Simulation summary

HSE06+rVV10 on r2SCAN+rVV10 geometries run on one Pd atom on free-standing monolayer h-BN with a divacancy (remark: not checked against measurements; leaving the opening costs more) finished: activation energy for penetration of the sheet from the site where it lands = 0.75 eV